Computed values

monoclinic ZrO₂, fluorine-for-oxygen substitution next to a germanium-for-zirconium substitution, charge 0, spin 1/2, on the O site with 3 Zr at a mean 2.09 Å, about C1 symmetry, nucleus: O with 1 Ge at 1.83 Å and 2 Zr at 2.07 to 2.17 Å, 1.83 Å from the atom with the most spin by hybrid DFT (HSE06) (remark: this charge is never the stable one) => ¹⁷O principal hyperfine coupling constant (smallest in magnitude) -32.4 MHz, ¹⁷O principal hyperfine coupling constant (middle by magnitude) -32.6 MHz, ¹⁷O HFC principal value A_ii (greatest in magnitude) -67.5 MHz, core spin-polarisation contribution to A_iso(¹⁷O) 8.88 MHz
monoclinic HfO₂ in P2₁/c, lutetium-for-hafnium substitution, charge +1, spin 1, about C1 symmetry, nucleus: O with 2 Hf at 2.14 to 2.17 Å and 1 Lu at 2.35 Å, with the most spin by hybrid DFT (HSE06) (remark: a lower, rearranged state exists) => ¹⁷O principal hyperfine coupling constant (smallest in magnitude) 38.0 MHz, ¹⁷O principal hyperfine coupling constant (middle by magnitude) 38.3 MHz, ¹⁷O HFC principal value A_ii (greatest in magnitude) -142 MHz, core spin-polarisation contribution to A_iso(¹⁷O) 50.9 MHz
B1 MgO, sodium-for-magnesium substitution next to the hydrogen interstitial, charge -1, spin 1/2, about C3v symmetry, nucleus: O with 1 H at 2.00 Å and 6 Mg at 2.05 to 2.19 Å, 2.0 Å from the atom with the most spin by hybrid DFT (HSE06) (remark: this charge is never the stable one) => ¹⁷O principal hyperfine coupling constant (smallest in magnitude) -58.2 MHz, ¹⁷O principal hyperfine coupling constant (middle by magnitude) -58.2 MHz, ¹⁷O HFC principal value A_ii (greatest in magnitude) -107 MHz, core spin-polarisation contribution to A_iso(¹⁷O) 12.7 MHz